Calculated properties

Within r2SCAN on r2SCAN+rVV10 geometries, intact adsorbed TiBr4 on clean C54-TiSi2(001) (at a coverage of 0.64/nm²) (remark: the thin slab distorts; the surface is metastable, as it has a lower form; partly dissociated, with a bond stretched by over 18%) is found to have an electron work function (EWF) with adsorbate of 4.28 eV. Within r2SCAN on r2SCAN+rVV10 geometries, the adsorbed product of the step SiH4 → SiH3* + H* on clean Ni(111) (at a coverage of 1.20/nm²) (remark: the product may have lower forms) is found to have an electron work function (EWF) with adsorbate of 4.66 eV. Within r2SCAN on r2SCAN+rVV10 geometries, the adsorbed product of the step MoCl5 → MoCl4* + Cl* on clean Ti(0001) (at a coverage of 0.84/nm²) (remark: the product may have lower forms) is found to have an electron work function (EWF) with adsorbate of 3.98 eV. The adsorbed product of the step WCl4* → WCl3* + Cl* (earlier: WCl5 dissociates at its bond to Cl) on clean Pt(111) (at a coverage of 0.94/nm²) was studied in r2SCAN on r2SCAN+rVV10 geometries (remark: the program warned about the relaxation's electronic state; the product may have lower forms), where its electron work function (EWF) with adsorbate equals 5.45 eV. Within r2SCAN on r2SCAN+rVV10 geometries, the adsorbed product of the step H2O → OH* + H* (H2O dissociates at a bond to H) on clean Cu(111) (at a coverage of 1.14/nm²) (remark: the product may have lower forms) is found to have an electron work function (EWF) with adsorbate of 4.40 eV. Within r2SCAN on r2SCAN+rVV10 geometries, intact adsorbed W(CO)6 on bare Co(0001) (coverage 1.19 per nm²) (remark: at best metastable, as a reacted form is lower) is found to have an electron work function (EWF) with adsorbate of 5.40 eV. Reacted SiH(NMe2)3 (split into C6H18N3Si (on Ta) and H (on Ta)) on clean Ta(110) (at a coverage of 0.81/nm²) was studied in r2SCAN on r2SCAN+rVV10 geometries (remark: other products may be lower), where its electron work function (EWF) with adsorbate equals 3.50 eV. Reacted ZnMe2 (split into CH3Zn (on Mo) and CH3 (on Mo)) on bare Mo(110) (coverage 0.89 per nm²) was studied in r2SCAN on r2SCAN+rVV10 geometries (remark: other products may be lower), where its electron work function (EWF) with adsorbate equals 4.56 eV. The adsorbed product of the step N2H4 → NHNH2* + H* (N2H4 dissociates at a bond to H) on clean Al(111) (at a coverage of 0.91/nm²) was studied in r2SCAN on r2SCAN+rVV10 geometries (remark: the product may have lower forms), where its electron work function (EWF) with adsorbate equals 3.42 eV. Within r2SCAN on r2SCAN+rVV10 geometries, intact adsorbed H2Se on clean TiN(100) (at a coverage of 0.86/nm²) is found to have an electron work function (EWF) with adsorbate of 2.50 eV. Reacted HI (split into I (on Ta) and H (on Ta)) on distorted cubic TaN(100) without adsorbates (at a coverage of 0.65/nm²) was studied in r2SCAN on r2SCAN+rVV10 geometries (remark: the thin slab distorts; the surface is metastable, as it has a lower form; other products may be lower), where its electron work function (EWF) with adsorbate equals 3.84 eV.